DFT results

When the (1 1 0) surface plane of tetragonal Mn2CoAu [P4/mmm] (d_slab = 6.3 Å) is calculated with PBEsol (remark: not the ground state), the work function Φ is 4.63 eV.

We ran PBEsol on As substituting for Se in a sheet of WSe2 (1 in 24) (remark: doubtful: the k-mesh, or the interpolation on it, may be too coarse) and found that its work function Φ is 5.21 eV.

We ran r2SCAN on the (1 1 0) surface plane of B2 CoTi [Pm-3m] (d_slab = 6.3 Å) (remark: doubtful) and found that its work function Φ is 4.22 eV.

When the (0 1 0) surface plane of monoclinic Pt2GeSi [P21/m] (d_slab = 7.4 Å) is calculated with PBEsol, the work function Φ is 4.70 eV.

We ran PBEsol on the (110) surface of Nb5CN4 [I4/m] (9.9 Å film) and found that its work function Φ is 3.28 eV.

When the (0 1 0) surface plane of orthorhombic IrNiSi2 [Pmc21] (d_slab = 17.9 Å) is calculated with PW91, the work function Φ is 4.73 eV.

We ran r2SCAN+rVV10 on a sheet of WHfSe4 [Cm] (1 layer) and found that its work function Φ is 5.80 eV.

When the (0 1 0) surface plane of monoclinic Nb2AsP [Pc] (d_slab = 9.6 Å) is calculated with PBE, the work function Φ is 4.00 eV.

When the (0001) surface plane of hexagonal PbTi3 [P63/mmc] (d_slab = 9.4 Å) is calculated with PBE, the work function Φ is 4.23 eV.

We ran PBEsol on the (0 1 0) surface plane of orthorhombic VTiO4 [Cmmm] (d_slab = 9.8 Å) and found that its work function Φ is 5.24 eV.

When the (0 0 1) surface plane of naquite (iron monosilicide) (d_slab = 4.4 Å) is calculated with PBE (remark: doubtful), the work function Φ is 4.65 eV.

We ran vdW-DF-cx on the (0 0 1) surface plane of orthorhombic Fe3Ni2 [Immm] (d_slab = 20.0 Å) and found that its work function Φ is 3.96 eV.